Relaxed structures from a DFT study of the reaction O-H* + Mg(EtCp)2 → O-Mg(EtCp)* + EtCpH (first ligand exchange) on α-cristobalite SiO2(101) with 4.9 single silanols per nm²

They can include metastable forms, forms that only their symmetry keeps from distorting, and reference structures, such as a clean host or a free molecule. Many lattices were held, and may come from another functional. Learned potentials proposed many of the starting structures, and made any amorphous part.

A slab (14 C, 34 H, 1 Mg, 64 O and 32 Si atoms), relaxed in r2SCAN+rVV10 with the first 40 atoms held:
145
Lattice="12.8567 0 0 -2.0524 12.6918 0 0 0 27.5" pbc="T T F"
H 7.08 2.814 6
H 3.353 5.987 6
H -0.375 9.16 6
H 8.755 12.333 6
H 1.73 0.184 6.474
H 10.859 3.357 6.474
H 7.132 6.53 6.474
H 3.405 9.703 6.474
O 5.86 1.102 7.332
O 2.133 4.275 7.332
O 11.262 7.448 7.332
O 7.535 10.621 7.332
Si 6.589 2.542 7.355
Si 2.862 5.715 7.355
Si -0.866 8.888 7.355
Si 8.264 12.061 7.355
Si 2.254 0.294 7.843
O 9.266 0.518 7.774
Si 11.383 3.467 7.843
O 5.539 3.691 7.774
Si 7.656 6.64 7.843
O 1.812 6.864 7.774
Si 3.929 9.813 7.843
O 10.942 10.037 7.774
O 0 2.816 7.898
O 9.129 5.989 7.898
O 5.402 9.162 7.898
O 1.675 12.335 7.898
Si 5.232 0.017 8.345
O 2.383 1.84 8.29
Si 1.505 3.19 8.345
O 11.512 5.013 8.29
Si 10.634 6.363 8.345
O 7.785 8.186 8.29
Si 6.907 9.536 8.345
O 4.058 11.358 8.29
O 7.806 2.577 8.414
O 4.078 5.75 8.414
O 0.351 8.923 8.414
O 9.48 12.096 8.414
Si 9.105 1.72 8.85
Si 5.372 4.888 8.847
O 10.407 2.677 8.866
O 6.68 5.841 8.868
Si 1.654 8.066 8.852
O 2.955 9.022 8.865
Si 10.783 11.239 8.856
O -0.774 12.197 8.865
O 5.274 0.694 9.798
O 1.529 3.838 9.822
O 10.666 6.962 9.844
O 6.879 10.184 9.833
O 8.918 1.134 10.341
O 5.123 4.278 10.32
O 1.481 7.495 10.354
O 10.622 10.67 10.363
Si 4.622 0.403 11.234
O 0.089 2.17 11.235
O 1.817 11.657 11.176
Si 0.879 3.586 11.272
O 9.215 5.345 11.344
Si 10.04 6.739 11.311
O 5.571 8.462 11.29
Si 6.274 9.926 11.313
O 3.549 1.566 11.57
O -0.13 4.792 11.633
O 9.046 7.972 11.627
Si 5.659 4.439 11.835
O 5.219 11.061 11.759
Si 9.399 1.321 11.873
Si 1.991 7.699 11.879
Si -1.737 10.887 11.893
O 7.13 3.786 11.966
O 10.882 0.724 12.099
O 3.457 7.065 12.107
O -0.256 10.294 12.145
O 5.817 5.996 12.22
O 5.784 0.457 12.34
O 9.511 2.887 12.281
O 2.12 9.264 12.265
Si 1.303 10.652 12.344
O -1.634 12.455 12.271
Si 12.417 1.128 12.362
O 2.052 3.575 12.388
Si 8.63 4.24 12.365
O 11.204 6.749 12.432
Si 5.013 7.39 12.372
O 7.495 9.971 12.381
Si 3.353 2.679 12.729
O 8.375 0.524 12.82
O 4.644 3.654 12.827
Si -0.306 5.915 12.795
O 0.939 6.944 12.84
Si 8.806 9.109 12.753
O 10.084 10.097 12.856
Si 5.001 12.257 12.858
O -0.277 1.814 13.835
O 1.577 11.379 13.787
O 8.713 4.904 13.853
O 5.23 7.97 13.877
H 2.519 11.407 14.044
O 3.028 1.929 14.143
H 6.154 8.115 14.128
H 3.262 0.991 14.183
H 0.631 1.915 14.154
H 7.215 2.398 14.189
O 8.45 8.401 14.184
H 12.061 4.352 14.309
O -0.412 5.234 14.259
O 4.65 11.757 14.323
H 8.87 7.551 14.363
H 8.36 4.366 14.576
H 9.857 2.002 14.658
H 7.469 12.224 15.013
H 3.931 9.505 15.173
C 7.183 2.228 15.258
H 11.175 0.017 15.399
C 10.13 0.132 15.699
C 9.701 1.601 15.663
H 5.016 2.542 15.704
H 6.714 9.646 15.769
Mg 6.735 0.022 15.952
C 6.002 2.256 16.048
C 8.272 1.814 16.074
H 10.361 2.179 16.323
C 3.795 9.586 16.256
H 5.747 7.413 16.394
H 1.696 10.475 16.366
H 3.552 8.564 16.588
C 2.724 10.523 16.702
H 7.968 12.412 16.708
C 6.375 9.46 16.798
H 7.425 7.57 16.922
C 5.025 10.059 16.97
C 6.413 7.954 17.07
C 7.75 1.592 17.377
C 6.357 1.869 17.363
H 7.084 9.979 17.451
C 3.237 11.38 17.615
C 4.671 11.092 17.785
H 6.111 7.733 18.097
H 8.334 1.31 18.245
H 5.692 1.833 18.216
H 2.69 12.138 18.163
H 5.327 11.593 18.488

A slab (14 C, 34 H, 1 Mg, 64 O and 32 Si atoms), relaxed in r2SCAN+rVV10 with the first 40 atoms held:
145
Lattice="12.8567 0 0 -2.0524 12.6918 0 0 0 27.5" pbc="T T F"
H 7.08 2.814 6
H 3.353 5.987 6
H -0.375 9.16 6
H 8.755 12.333 6
H 1.73 0.184 6.474
H 10.859 3.357 6.474
H 7.132 6.53 6.474
H 3.405 9.703 6.474
O 5.86 1.102 7.332
O 2.133 4.275 7.332
O 11.262 7.448 7.332
O 7.535 10.621 7.332
Si 6.589 2.542 7.355
Si 2.862 5.715 7.355
Si -0.866 8.888 7.355
Si 8.264 12.061 7.355
Si 2.254 0.294 7.843
O 9.266 0.518 7.774
Si 11.383 3.467 7.843
O 5.539 3.691 7.774
Si 7.656 6.64 7.843
O 1.812 6.864 7.774
Si 3.929 9.813 7.843
O 10.942 10.037 7.774
O 0 2.816 7.898
O 9.129 5.989 7.898
O 5.402 9.162 7.898
O 1.675 12.335 7.898
Si 5.232 0.017 8.345
O 2.383 1.84 8.29
Si 1.505 3.19 8.345
O 11.512 5.013 8.29
Si 10.634 6.363 8.345
O 7.785 8.186 8.29
Si 6.907 9.536 8.345
O 4.058 11.358 8.29
O 7.806 2.577 8.414
O 4.078 5.75 8.414
O 0.351 8.923 8.414
O 9.48 12.096 8.414
Si 5.375 4.894 8.85
Si 9.106 1.72 8.852
O 10.41 2.675 8.867
O 6.683 5.842 8.868
Si 1.652 8.067 8.854
O 2.955 9.022 8.866
Si 10.775 11.236 8.851
O -0.773 12.188 8.868
O 5.272 0.627 9.84
O 1.514 3.815 9.835
O 10.681 6.989 9.83
O 6.953 10.178 9.821
O 5.136 4.33 10.343
O 10.537 10.651 10.338
O 8.913 1.155 10.352
O 1.471 7.514 10.362
O 5.545 8.459 11.215
Si 4.625 0.374 11.293
O 0.122 2.129 11.29
Si 0.882 3.561 11.298
O 9.259 5.308 11.258
Si 10.041 6.726 11.283
Si 6.298 9.894 11.261
O 1.751 11.67 11.273
O 3.618 1.588 11.628
O 9.006 7.923 11.611
O 5.252 11.078 11.596
O -0.14 4.756 11.662
Si 9.403 1.338 11.884
Si 5.672 4.502 11.86
Si 1.965 7.703 11.894
Si 11.052 10.823 11.862
O 7.143 3.853 11.982
O -0.334 10.169 12.009
O 10.874 0.714 12.097
O 3.446 7.1 12.102
O 9.503 2.894 12.318
Si 8.659 4.275 12.349
O 5.81 6.055 12.288
O 2.056 9.261 12.33
O -1.662 12.38 12.263
O 5.781 0.353 12.426
Si 12.418 1.072 12.391
O 2.069 3.578 12.398
O 11.195 6.737 12.412
Si 4.995 7.448 12.364
O 7.455 9.917 12.389
Si 1.178 10.615 12.355
O 8.357 0.54 12.822
Si 3.383 2.716 12.765
O 4.656 3.713 12.841
Si -0.325 5.902 12.804
O 0.939 6.906 12.844
Si 8.764 9.04 12.759
O 10.036 10.039 12.848
Si 5.067 12.191 12.761
O 8.807 5.029 13.787
O 5.193 8.165 13.818
O 1.301 11.383 13.792
O 12.553 1.698 13.884
H 0.587 1.891 14.204
O 3.077 2.011 14.2
H 6.095 8.151 14.172
O 8.411 8.307 14.17
H 4.86 10.505 14.208
O 4.934 11.468 14.204
H 3.424 1.118 14.325
H 7.176 2.349 14.266
O -0.443 5.272 14.287
H 8.758 7.413 14.291
H 11.712 4.632 14.442
H 8.401 4.548 14.531
H 1.106 10.888 14.593
H 10.005 2.35 14.901
C 7.23 2.864 15.218
H 5.268 3.932 15.309
H 8.911 0.149 15.441
H 2.951 12.235 15.746
C 6.219 3.702 15.771
H 10.613 0.188 15.916
C 9.651 2.135 15.917
C 9.629 0.621 16.116
C 8.328 2.814 16.133
H 10.387 2.581 16.595
H 5.624 11.268 16.587
H 3.673 9.707 16.675
C 3.055 12.645 16.744
H 3.435 1.433 16.889
C 6.67 4.15 17.033
H 9.35 0.367 17.144
Mg 6.394 1.841 17.117
C 7.961 3.6 17.259
C 4.28 0.937 17.35
H 5.106 8.981 17.411
C 4.374 9.787 17.511
C 5.058 11.156 17.516
H 6.129 4.803 17.705
C 4.073 12.277 17.671
H 8.591 3.786 18.12
H 5.784 11.201 18.335
H 3.808 9.626 18.432
C 4.789 1.199 18.645
C 5.928 0.371 18.841
H 4.384 1.906 19.357
H 6.521 0.304 19.745

A slab (14 C, 34 H, 1 Mg, 64 O and 32 Si atoms), relaxed in r2SCAN+rVV10 with the first 40 atoms held:
145
Lattice="12.8567 0 0 -2.0524 12.6918 0 0 0 27.5" pbc="T T F"
H 7.08 2.814 6
H 3.353 5.987 6
H -0.375 9.16 6
H 8.755 12.333 6
H 1.73 0.184 6.474
H 10.859 3.357 6.474
H 7.132 6.53 6.474
H 3.405 9.703 6.474
O 5.86 1.102 7.332
O 2.133 4.275 7.332
O 11.262 7.448 7.332
O 7.535 10.621 7.332
Si 6.589 2.542 7.355
Si 2.862 5.715 7.355
Si -0.866 8.888 7.355
Si 8.264 12.061 7.355
Si 2.254 0.294 7.843
O 9.266 0.518 7.774
Si 11.383 3.467 7.843
O 5.539 3.691 7.774
Si 7.656 6.64 7.843
O 1.812 6.864 7.774
Si 3.929 9.813 7.843
O 10.942 10.037 7.774
O 0 2.816 7.898
O 9.129 5.989 7.898
O 5.402 9.162 7.898
O 1.675 12.335 7.898
Si 5.232 0.017 8.345
O 2.383 1.84 8.29
Si 1.505 3.19 8.345
O 11.512 5.013 8.29
Si 10.634 6.363 8.345
O 7.785 8.186 8.29
Si 6.907 9.536 8.345
O 4.058 11.358 8.29
O 7.806 2.577 8.414
O 4.078 5.75 8.414
O 0.351 8.923 8.414
O 9.48 12.096 8.414
Si 9.106 1.72 8.851
O 10.409 2.675 8.866
Si 5.375 4.893 8.851
O 6.683 5.842 8.867
Si 1.652 8.067 8.854
O 2.955 9.022 8.865
Si 10.775 11.237 8.851
O -0.774 12.188 8.867
O 5.272 0.628 9.839
O 1.513 3.817 9.834
O 10.673 6.993 9.829
O 6.955 10.182 9.818
O 8.915 1.146 10.348
O 5.141 4.33 10.345
O 10.541 10.649 10.337
O 1.473 7.515 10.362
O 5.551 8.464 11.214
Si 4.629 0.38 11.294
O 0.12 2.138 11.294
Si 0.884 3.567 11.3
O 9.257 5.316 11.265
Si 10.038 6.735 11.285
Si 6.299 9.901 11.258
O 1.753 11.676 11.276
O 3.624 1.596 11.627
O 9.006 7.931 11.623
O 5.25 11.083 11.59
O -0.135 4.765 11.665
Si 9.409 1.333 11.877
Si 5.677 4.505 11.862
Si 1.971 7.706 11.893
Si 11.061 10.828 11.858
O 7.147 3.856 11.988
O -0.327 10.171 12.007
O 10.88 0.708 12.091
O 3.453 7.104 12.1
O -1.648 12.386 12.25
O 9.511 2.891 12.298
Si 8.668 4.271 12.349
O 5.817 6.059 12.286
O 2.065 9.265 12.328
O 5.785 0.361 12.425
Si 12.423 1.072 12.389
O 2.072 3.583 12.399
O 11.199 6.751 12.406
Si 5.002 7.452 12.362
O 7.458 9.932 12.385
Si 1.184 10.618 12.356
O 8.363 0.54 12.82
Si 3.387 2.722 12.766
O 4.66 3.72 12.846
Si -0.324 5.914 12.803
O 0.945 6.911 12.846
Si 8.766 9.059 12.762
O 10.042 10.051 12.848
Si 5.07 12.194 12.758
O 8.83 5.006 13.795
O 5.199 8.17 13.816
O 1.306 11.38 13.797
O 12.554 1.687 13.885
H 0.586 1.895 14.202
O 3.082 2.012 14.199
H 7.161 2.336 14.244
H 6.102 8.16 14.17
O 8.404 8.346 14.18
H 4.857 10.503 14.196
O 4.932 11.466 14.198
H 3.417 1.114 14.315
O -0.459 5.291 14.288
H 8.787 7.474 14.341
H 8.425 4.517 14.535
H 11.647 4.712 14.454
H 1.141 10.874 14.598
H 9.969 2.198 14.822
C 7.241 2.832 15.204
H 5.308 3.945 15.34
H 8.844 0.044 15.49
C 6.259 3.686 15.784
H 2.967 12.191 15.767
H 10.564 0.054 15.893
C 9.651 2.028 15.857
C 9.601 0.523 16.116
C 8.352 2.744 16.1
H 10.424 2.479 16.488
H 5.545 11.154 16.599
C 3.065 12.612 16.761
H 3.456 1.417 16.872
C 6.741 4.106 17.045
H 3.593 9.621 16.959
Mg 6.415 1.803 17.109
H 9.359 0.316 17.164
C 8.022 3.522 17.243
C 4.293 0.92 17.346
H 5.081 8.939 17.627
C 5.045 11.117 17.571
H 6.227 4.763 17.734
C 4.361 9.756 17.726
C 4.073 12.251 17.701
H 8.669 3.678 18.098
H 5.827 11.221 18.332
C 4.794 1.198 18.64
H 3.874 9.669 18.7
C 5.925 0.363 18.858
H 4.392 1.92 19.338
H 6.513 0.308 19.766

A slab (14 C, 34 H, 1 Mg, 64 O and 32 Si atoms), relaxed in r2SCAN+rVV10 with the first 40 atoms held:
145
Lattice="12.8567 0 0 -2.0524 12.6918 0 0 0 27.5" pbc="T T F"
H 7.08 2.814 6
H 3.353 5.987 6
H -0.375 9.16 6
H 8.755 12.333 6
H 1.73 0.184 6.474
H 10.859 3.357 6.474
H 7.132 6.53 6.474
H 3.405 9.703 6.474
O 5.86 1.102 7.332
O 2.133 4.275 7.332
O 11.262 7.448 7.332
O 7.535 10.621 7.332
Si 6.589 2.542 7.355
Si 2.862 5.715 7.355
Si -0.866 8.888 7.355
Si 8.264 12.061 7.355
Si 2.254 0.294 7.843
O 9.266 0.518 7.774
Si 11.383 3.467 7.843
O 5.539 3.691 7.774
Si 7.656 6.64 7.843
O 1.812 6.864 7.774
Si 3.929 9.813 7.843
O 10.942 10.037 7.774
O 0 2.816 7.898
O 9.129 5.989 7.898
O 5.402 9.162 7.898
O 1.675 12.335 7.898
Si 5.232 0.017 8.345
O 2.383 1.84 8.29
Si 1.505 3.19 8.345
O 11.512 5.013 8.29
Si 10.634 6.363 8.345
O 7.785 8.186 8.29
Si 6.907 9.536 8.345
O 4.058 11.358 8.29
O 7.806 2.577 8.414
O 4.078 5.75 8.414
O 0.351 8.923 8.414
O 9.48 12.096 8.414
Si 9.108 1.722 8.844
Si 5.371 4.888 8.85
O 10.408 2.678 8.868
O 6.681 5.839 8.869
Si 1.653 8.068 8.856
O 2.957 9.022 8.865
Si 10.779 11.238 8.852
O -0.773 12.191 8.867
O 5.293 0.659 9.819
O 1.533 3.838 9.821
O 10.675 6.956 9.845
O 6.885 10.179 9.838
O 8.932 1.124 10.332
O 5.121 4.28 10.325
O 10.564 10.664 10.346
O 1.474 7.525 10.367
O 0.152 2.121 11.232
O 5.616 8.389 11.248
O 1.831 11.605 11.175
Si 4.634 0.346 11.25
Si 0.906 3.556 11.277
O 9.245 5.309 11.33
Si 10.06 6.708 11.315
Si 6.314 9.847 11.313
O 3.577 1.511 11.599
O 9.056 7.928 11.642
O -0.124 4.736 11.658
Si 9.453 1.31 11.849
Si 5.673 4.407 11.839
O 5.228 10.955 11.806
O 7.151 3.762 11.927
Si 1.992 7.688 11.897
Si -1.743 10.839 11.861
O -0.268 10.2 11.993
O 10.928 0.704 12.071
O 3.469 7.063 12.069
O 9.531 2.864 12.281
O 5.814 5.954 12.267
Si 1.256 10.614 12.328
O -1.601 12.397 12.266
O 5.809 0.369 12.364
Si 12.469 1.082 12.359
O 2.095 3.558 12.373
Si 8.645 4.217 12.357
O 11.227 6.713 12.431
Si 5.024 7.36 12.363
O 2.104 9.241 12.355
O 7.517 9.917 12.389
Si 3.371 2.641 12.743
O 8.426 0.479 12.78
O 4.68 3.592 12.828
Si -0.292 5.873 12.811
O 0.961 6.892 12.843
Si 8.83 9.059 12.777
Si 5.073 12.229 12.786
O 10.103 10.056 12.852
O 1.393 11.454 13.718
O -0.234 1.766 13.828
O 8.711 4.88 13.84
O 5.213 8.012 13.833
H 7.262 2.315 14.045
O 3.016 1.899 14.149
H 3.236 0.957 14.192
H 0.668 1.847 14.17
H 6.106 8.026 14.206
O 8.488 8.364 14.207
H 12.077 4.323 14.341
O -0.406 5.208 14.278
H 8.928 7.533 14.418
O 4.864 11.8 14.365
H 1.849 11.077 14.492
H 9.92 1.996 14.642
H 8.353 4.337 14.56
H 4.555 10.899 14.653
C 7.21 2.262 15.124
H 7.465 12.244 15.102
H 3.553 8.881 15.403
H 11.162 0.026 15.541
H 5.054 2.728 15.507
C 9.714 1.65 15.659
H 6.616 9.568 15.666
C 10.106 0.175 15.784
C 6.025 2.451 15.893
C 8.281 1.935 16.008
Mg 6.654 0.215 16.081
C 3.659 9.731 16.066
H 1.572 10.523 16.22
H 10.366 2.242 16.313
H 5.456 7.402 16.373
C 2.629 10.623 16.45
C 6.184 9.434 16.668
C 4.839 10.09 16.758
H 7.887 12.503 16.803
H 7.149 7.495 16.892
C 6.158 7.944 17.012
C 7.738 1.927 17.321
C 6.362 2.25 17.251
H 6.874 9.95 17.345
C 3.157 11.554 17.365
C 4.535 11.21 17.567
H 2.591 12.275 17.942
H 5.839 7.793 18.046
H 5.686 2.332 18.092
H 8.3 1.729 18.227
H 5.192 11.635 18.32

A slab (14 C, 34 H, 1 Mg, 64 O and 32 Si atoms), relaxed in r2SCAN+rVV10 with the first 40 atoms held:
145
Lattice="12.8567 0 0 -2.0524 12.6918 0 0 0 27.5" pbc="T T F"
H 7.08 2.814 6
H 3.353 5.987 6
H -0.375 9.16 6
H 8.755 12.333 6
H 1.73 0.184 6.474
H 10.859 3.357 6.474
H 7.132 6.53 6.474
H 3.405 9.703 6.474
O 5.86 1.102 7.332
O 2.133 4.275 7.332
O 11.262 7.448 7.332
O 7.535 10.621 7.332
Si 6.589 2.542 7.355
Si 2.862 5.715 7.355
Si -0.866 8.888 7.355
Si 8.264 12.061 7.355
Si 2.254 0.294 7.843
O 9.266 0.518 7.774
Si 11.383 3.467 7.843
O 5.539 3.691 7.774
Si 7.656 6.64 7.843
O 1.812 6.864 7.774
Si 3.929 9.813 7.843
O 10.942 10.037 7.774
O 0 2.816 7.898
O 9.129 5.989 7.898
O 5.402 9.162 7.898
O 1.675 12.335 7.898
Si 5.232 0.017 8.345
O 2.383 1.84 8.29
Si 1.505 3.19 8.345
O 11.512 5.013 8.29
Si 10.634 6.363 8.345
O 7.785 8.186 8.29
Si 6.907 9.536 8.345
O 4.058 11.358 8.29
O 7.806 2.577 8.414
O 4.078 5.75 8.414
O 0.351 8.923 8.414
O 9.48 12.096 8.414
Si 9.108 1.722 8.843
O 10.408 2.678 8.868
Si 5.372 4.888 8.85
O 6.681 5.84 8.869
Si 1.653 8.068 8.856
O 2.957 9.022 8.865
Si 10.779 11.238 8.852
O -0.773 12.191 8.867
O 5.294 0.66 9.818
O 1.53 3.837 9.822
O 10.674 6.959 9.844
O 6.887 10.181 9.837
O 8.931 1.121 10.33
O 5.127 4.282 10.327
O 10.567 10.659 10.345
O 1.473 7.526 10.367
O 0.156 2.123 11.241
O 1.837 11.606 11.175
Si 4.639 0.347 11.251
Si 0.911 3.558 11.283
O 9.254 5.309 11.334
Si 10.064 6.711 11.315
O 5.627 8.389 11.251
Si 6.32 9.849 11.314
O 3.583 1.511 11.604
O 9.057 7.927 11.646
O -0.118 4.738 11.671
Si 9.459 1.304 11.845
Si 5.681 4.408 11.841
O 5.232 10.954 11.808
O 7.16 3.764 11.93
Si 2 7.689 11.893
Si -1.734 10.835 11.857
O -0.259 10.196 11.989
O 10.933 0.695 12.062
O 3.476 7.061 12.057
O 9.542 2.858 12.274
O 5.822 5.955 12.27
Si 1.263 10.613 12.327
O -1.591 12.394 12.257
O 5.816 0.369 12.364
Si 12.472 1.075 12.359
O 2.105 3.56 12.374
Si 8.656 4.212 12.357
O 11.234 6.722 12.427
Si 5.03 7.359 12.361
O 2.115 9.241 12.352
O 7.525 9.924 12.387
Si 3.379 2.642 12.746
O 8.433 0.477 12.781
O 4.689 3.592 12.83
Si -0.285 5.884 12.814
O 0.973 6.894 12.845
Si 8.836 9.063 12.778
Si 5.079 12.228 12.787
O 10.114 10.054 12.852
O 1.399 11.452 13.717
O -0.242 1.742 13.836
O 8.733 4.865 13.845
O 5.205 8.011 13.834
H 7.28 2.314 14.053
H 3.246 0.961 14.199
H 0.658 1.852 14.175
O 3.028 1.904 14.155
H 6.092 8.022 14.217
O 8.49 8.377 14.211
O -0.401 5.243 14.292
H 11.967 4.419 14.387
H 8.949 7.562 14.442
O 4.871 11.798 14.366
H 1.852 11.077 14.494
H 9.934 1.967 14.64
H 8.366 4.322 14.56
H 4.554 10.899 14.648
C 7.229 2.259 15.132
H 7.479 12.221 15.118
H 3.521 8.881 15.408
H 5.076 2.737 15.518
H 11.175 0.003 15.557
C 9.731 1.63 15.66
H 6.596 9.519 15.687
C 10.119 0.156 15.796
C 6.047 2.453 15.903
C 8.299 1.922 16.014
Mg 6.664 0.211 16.085
C 3.636 9.731 16.07
H 1.558 10.546 16.221
H 10.387 2.227 16.307
H 5.4 7.377 16.392
C 2.615 10.635 16.451
C 6.154 9.399 16.686
C 4.819 10.078 16.762
H 7.897 12.492 16.818
H 7.081 7.447 16.949
C 6.096 7.913 17.042
C 7.758 1.914 17.328
C 6.384 2.246 17.26
H 6.846 9.909 17.366
C 3.152 11.561 17.367
C 4.527 11.203 17.57
H 2.591 12.289 17.941
H 5.707 2.329 18.1
H 5.75 7.777 18.07
H 8.319 1.71 18.232
H 5.186 11.62 18.325

A slab (14 C, 34 H, 1 Mg, 64 O and 32 Si atoms), relaxed in r2SCAN+rVV10 with the first 40 atoms held:
145
Lattice="12.8567 0 0 -2.0524 12.6918 0 0 0 27.5" pbc="T T F"
H 7.08 2.814 6
H 3.353 5.987 6
H -0.375 9.16 6
H 8.755 12.333 6
H 1.73 0.184 6.474
H 10.859 3.357 6.474
H 7.132 6.53 6.474
H 3.405 9.703 6.474
O 5.86 1.102 7.332
O 2.133 4.275 7.332
O 11.262 7.448 7.332
O 7.535 10.621 7.332
Si 6.589 2.542 7.355
Si 2.862 5.715 7.355
Si -0.866 8.888 7.355
Si 8.264 12.061 7.355
Si 2.254 0.294 7.843
O 9.266 0.518 7.774
Si 11.383 3.467 7.843
O 5.539 3.691 7.774
Si 7.656 6.64 7.843
O 1.812 6.864 7.774
Si 3.929 9.813 7.843
O 10.942 10.037 7.774
O 0 2.816 7.898
O 9.129 5.989 7.898
O 5.402 9.162 7.898
O 1.675 12.335 7.898
Si 5.232 0.017 8.345
O 2.383 1.84 8.29
Si 1.505 3.19 8.345
O 11.512 5.013 8.29
Si 10.634 6.363 8.345
O 7.785 8.186 8.29
Si 6.907 9.536 8.345
O 4.058 11.358 8.29
O 7.806 2.577 8.414
O 4.078 5.75 8.414
O 0.351 8.923 8.414
O 9.48 12.096 8.414
Si 5.375 4.894 8.85
Si 9.107 1.72 8.852
O 10.41 2.675 8.867
O 6.683 5.842 8.868
Si 1.652 8.067 8.854
O 2.955 9.023 8.866
Si 10.775 11.236 8.851
O -0.773 12.188 8.868
O 5.271 0.626 9.84
O 1.512 3.816 9.835
O 10.681 6.992 9.829
O 6.953 10.178 9.821
O 5.137 4.33 10.344
O 10.538 10.65 10.338
O 8.913 1.155 10.351
O 1.471 7.513 10.361
O 5.543 8.463 11.216
Si 4.625 0.375 11.294
O 0.125 2.131 11.296
Si 0.884 3.563 11.299
O 9.26 5.31 11.255
Si 10.041 6.729 11.281
Si 6.298 9.897 11.261
O 1.75 11.671 11.275
O 3.619 1.59 11.63
O 9.005 7.924 11.61
O 5.253 11.082 11.595
O -0.139 4.758 11.665
Si 9.405 1.34 11.883
Si 5.673 4.504 11.859
Si 1.966 7.702 11.893
Si 11.053 10.823 11.861
O 7.145 3.856 11.982
O -0.333 10.169 12.009
O 10.875 0.715 12.096
O 3.447 7.1 12.102
O 9.505 2.896 12.314
Si 8.662 4.277 12.346
O 5.812 6.057 12.285
O 2.058 9.261 12.327
O -1.661 12.38 12.262
O 5.78 0.354 12.427
Si 12.419 1.072 12.393
O 2.073 3.583 12.397
O 11.195 6.742 12.41
Si 4.996 7.449 12.364
O 7.456 9.919 12.389
Si 1.179 10.615 12.355
O 8.357 0.545 12.822
Si 3.385 2.719 12.766
O 4.66 3.714 12.843
Si -0.326 5.905 12.804
O 0.94 6.906 12.845
Si 8.764 9.041 12.758
O 10.037 10.038 12.848
Si 5.069 12.194 12.761
O 8.813 5.032 13.784
O 5.193 8.164 13.819
O 1.303 11.379 13.795
O 12.551 1.692 13.888
H 0.583 1.894 14.208
O 3.077 2.015 14.202
H 6.096 8.153 14.172
O 8.411 8.308 14.168
H 4.859 10.508 14.208
O 4.939 11.471 14.204
H 3.422 1.122 14.328
H 7.169 2.374 14.268
O -0.451 5.279 14.289
H 8.753 7.411 14.287
H 8.404 4.551 14.527
H 11.677 4.673 14.452
H 1.108 10.882 14.595
H 9.998 2.372 14.886
C 7.228 2.887 15.221
H 5.265 3.951 15.327
H 8.906 0.173 15.442
H 2.97 12.247 15.744
C 6.218 3.721 15.783
H 10.613 0.21 15.896
C 9.653 2.159 15.904
C 9.632 0.646 16.107
C 8.331 2.836 16.131
H 10.395 2.606 16.576
H 3.704 9.729 16.629
H 5.657 11.29 16.575
C 3.076 12.651 16.744
H 3.449 1.43 16.904
C 6.675 4.164 17.045
H 9.364 0.394 17.139
Mg 6.404 1.855 17.124
C 7.969 3.616 17.262
C 4.298 0.936 17.358
H 5.138 8.99 17.353
C 4.404 9.794 17.467
C 5.086 11.164 17.498
H 6.138 4.815 17.722
C 4.098 12.281 17.665
H 8.603 3.8 18.12
H 5.806 11.198 18.323
H 3.838 9.615 18.385
C 4.809 1.192 18.653
C 5.952 0.366 18.841
H 4.403 1.891 19.372
H 6.548 0.295 19.743
